{"formula": "monoclinic (P21/c) ZrO2 with B on 12.5% of the cation sites and compensating vacancies on 3.12% of the O sites", "case": "stress-free, one quasi-random Zr28B4O62 cell", "xc": "HSE06 on r²SCAN+rVV10 geometries", "remark": "not checked against measurements; the polar phase is strongly distorted", "offset of the highest occupied level from that of the polar Pca2_1 phase, aligned at the anions [eV]": -0.11, "ΔE_CBM vs polar Pca21 phase (anion alignment) [eV]": -0.04}
{"formula": "monoclinic P21/c HfO₂ with 6.25% cation-site Sm doping and 1.56% of O sites vacant for charge compensation", "case": "stress-free, one quasi-random Hf30Sm2O63 cell", "xc": "HSE06 on r²SCAN+rVV10 geometries", "remark": "not checked against measurements; 4f levels left out", "offset of the highest occupied level from that of the polar Pca2_1 phase, aligned at the anions [eV]": 0.05, "ΔE_CBM vs polar Pca21 phase (anion alignment) [eV]": 0.63}
{"formula": "antipolar Pbca-ZrO₂ with 12.5% of the host cations replaced by lutetium and 3.12% of the oxygen sites left vacant to compensate", "case": "stress-free, one quasi-random Zr28Lu4O62 cell", "xc": "HSE06 on r²SCAN+rVV10 geometries", "remark": "not checked against measurements", "offset of the highest occupied level from that of the polar Pca2_1 phase, aligned at the anions [eV]": -0.10, "ΔE_CBM vs polar Pca21 phase (anion alignment) [eV]": 0.05}
{"formula": "antipolar orthorhombic (Pbca) ZrO₂ co-doped with 3.12 cat.% Lu and 3.12 cat.% Ta", "case": "stress-free, one quasi-random Zr30LuTaO64 cell", "xc": "HSE06 on r²SCAN+rVV10 geometries", "remark": "not checked against measurements", "offset of the highest occupied level from that of the polar Pca2_1 phase, aligned at the anions [eV]": -0.13, "ΔE_CBM vs polar Pca21 phase (anion alignment) [eV]": -0.13}